DFT results

compound; system; method; remark; spectral width of the emission at T = 0 K (e⁻ capture, initial q = +1) [eV]
m-HfO₂; Se on the O site, O site, CN = 3 (Hf), d_avg = 2.08 Å, M = 1 μB (q = +1), 0 μB (q = 0); hybrid DFT (HSE06); "it has rearranged away from the named sites; one charge is never the lowest (negative U); such values missed their lab check"; 0.55